DFT results

MgZrGa6 (P4/mmm)
functional: N12
average volume per atom: 16.8 Å³ per atom